Calculated properties

Compound, Space group, System, Theory, Remark, Result
LuGaF6, Fm-3m, -, r²SCAN, -, volumetric mass density 4.61 g/cc; E_compound − E_competing phases 32 meV/atom; cohesive energy Ec 5.17 eV atom⁻¹
LuAgSe2, P-421m, "gap: HSE06, wavelength: 589, thickness: 500", "r²SCAN with independent particles and HSE06's gap, where absorption reaches 1 per μm", -, E(α = 1 μm⁻¹) 2.43 eV
Rb2LiAlF6, I4/mmm, -, r²SCAN, without LO-TO splitting, highest-frequency Γ mode without LO–TO splitting 606 cm^-1
SrMg5Sb4, P-3m1, carriers: electrons, "a calculation of masses (PBEsol's bands fitted to HSE06's, without spin-orbit coupling)", -, min[E_CB2(k) − E_CB1(k)] for k near the CBM (HSE06) 0.41 eV
LaGeSi, P-6m2, -, LDA, -, enthalpy of formation -0.67 eV atom⁻¹
ordered Ta1.5Nb1.5Te4, P-6, -, "r²SCAN+rVV10, from the Fermi surface", -, average plasma frequency 1.78 eV
ZrSiPo, P4/nmm, -, rev-vdW-DF2, -, magnetic moment 0.00 μB per atom
CaPb2O3, I4/mmm, -, r²SCAN, -, volumetric mass density 8.07 g/cc; E_compound − E_competing phases 136 meV/atom; cohesive energy Ec 4.48 eV atom⁻¹
MnSe, P6_3/mmc, -, "r²SCAN+rVV10, averaged at 300 K", -, direction-averaged hole mass 0.51 m₀
LiMg2In2, Cmcm, -, GGA-PBEsol, -, volumetric mass density 4.46 g/cc; D(EF) 0.30 per eV per atom
NaOsAlH6, R3, -, r²SCAN, -, calculated VBM–CBM gap 3.21 eV
Ca2MgPt3, R-3m, -, "phonons alone in PBEsol, at 300 K", -, electronic mean free path ℓ at T = 300 K 13.5 nm
BaBeS2, I-42d, -, r²SCAN, -, mean atomic volume 22.0 Å³ per atom
Li2AuIn, F-43m, -, "r²SCAN, from the optical spectrum", -, free-carrier plasma frequency ωp 7.57 eV
ordered Ge0.75Si0.25O2, Cmmm, -, HSE, -, calculated VBM–CBM gap 4.53 eV
NaTh2N3, Immm, -, GGA-PBEsol, -, mean atomic volume 16.7 Å³ per atom